{"formula": "WBe3ZnN4", "sg": "R3m", "xc": "hybrid DFT (HSE06)", "theoretical energy band gap [eV]": 1.9}
{"formula": "FeYSi2", "sg": "Cmcm", "xc": "DFT (PBEsol)", "theoretical energy band gap [eV]": 0.0}